{"formula": "BaLaNO", "sg": "R3m", "case": "(11-20) surface plane, film thickness 5.7 Å", "xc": "HISS", "theoretical bandgap energy [eV]": 1.75}